Task: estimate the RPBE on r2SCAN geometries result for Sn diffusing by the vacancy mechanism in tantalum nitride (space group P$\bar{6}$m2, #187) (on N's site, paired with a vacancy of N, rich limits set by the pure elements or spontaneous vacancies, ignoring other compounds) (remark: the same calculation in r2SCAN missed its lab check; may not be converged with the cell's size; a structure wasn't relaxed in its final electronic state; diffusion in real samples may be far faster).
Answer: activation energy of diffusion with equilibrium vacancies (Ta-rich) 5.84 eV and activation energy of diffusion with equilibrium vacancies (N-rich) 7.73 eV

Task: estimate the RPBE on r2SCAN geometries result for Pt diffusing by the vacancy mechanism in Al$_{3}$Ru$_{2}$ (space group I4/mmm, #139) (starting from Pt on Al's site and a vacancy of Al, whose lowest pair has Pt moved to Ru's site, rich limits set by the pure elements or spontaneous vacancies, ignoring other compounds) (remark: the same calculation in r2SCAN missed its lab check; an upper bound; diffusion in real samples may be far faster).
Answer: activation energy of diffusion with equilibrium vacancies (Ru-rich) 2.43 eV and activation energy of diffusion with equilibrium vacancies (Al-rich) 3.55 eV

Task: estimate the PBEsol on r2SCAN geometries result for Ga diffusing by the vacancy mechanism in tungsten carbide (space group P$\bar{6}$m2, #187) (on W's site, paired with a vacancy of W, rich limits set by the pure elements or spontaneous vacancies, ignoring other compounds) (remark: the same calculation in r2SCAN missed its lab check; diffusion in real samples may be far faster).
Answer: activation energy of diffusion with equilibrium vacancies (W-rich) 9.50 eV and activation energy of diffusion with equilibrium vacancies (C-rich) 9.00 eV

Task: estimate the optB86b-vdW on r2SCAN geometries result for Sb diffusing by the vacancy mechanism in titanium monosilicide (space group Pnma, #62) (on Si's site, paired with a vacancy of Si, axes b < c < a, rich limits set by the pure elements or spontaneous vacancies, ignoring other compounds) (remark: the same calculation in r2SCAN missed its lab check; diffusion in real samples may be far faster).
Answer: activation energy of diffusion with equilibrium vacancies (Ti-rich) 4.04 eV and activation energy of diffusion with equilibrium vacancies (Si-rich) 5.59 eV